amorphous InGaZnO4 cooled from the melt at 3 K/ps, O atom (bonded to 1 In, 2 Ga and 1 Zn; 2.87 Å from the defect) at an O vacancy holding one H (charge +1; as H on metal; the missing O was bonded to 2 In and 1 Ga; nearest metals Ga at 1.8 Å, In at 2.0 Å, In at 2.4 Å, Zn at 3.2 Å and Zn at 3.3 Å) by LAK on r²SCAN geometries (remark: such values missed their lab check; a learned potential made the glass) -> ¹⁷O QCC (C_Q) -0.86 MHz